Computed values

DFT-r2SCAN gives Rh (cell and coordinates from the r²SCAN meta-GGA) a mean Fermi velocity of 6.99 ×10⁵ m/s. DFT-PBEsol predicts that the band of the twist of SiH2 bonded to C and Si (mixed with the rock of CH3 bonded to Si; one mode per cell) at the reacting site after the step SiH3CH3(g) → SiH2CH3* + H* (at an adatom and the nearest rest atom (bare Si and bare Si)) on clean Si(111)-2×2 with adatoms (1.5 nm² cell) (remark: the product may have lower forms) has a harmonic wavenumber of 580 cm-1. PBE0-D3(BJ)//ωB97X-D3(BJ) predicts that the gas-phase reaction Hf(CH3)2Cp2 + Si(OH)2(OSiH3)2 → Hf(OSi(OH)(OSiH3)2)(CH3)2Cp + CpH (second reactant: a molecular model of a geminal silanol; surface modeled: silica) (remark: not checked against measurements; part of the path wasn't followed, so the barrier may be higher) has an activation enthalpy at 298 K (from separated reactants, singlet path) of 46.4 kJ/mol. HSE06-D3(BJ)//r²SCAN+rVV10 predicts that the reaction [C4H9S]* + Hf(OtBu)4 → OtBu* + [C4H9S]Hf(OtBu)3 (Hf(OtBu)4 = tetrakis(tert-butoxo)hafnium) at a full inhibitor layer of butanethiol (bound by BuSH + OH* → C4H9S* + H2O; 3.3 per nm²) on non-crystalline HfO₂ with 6.7 surface OH groups per square nanometer (1.19 nm² periodic slab model) (remark: not checked against measurements; one patch of a glass that a learned potential made) has a reaction energy (from the separated reactants to the adsorbed products) of -0.48 eV.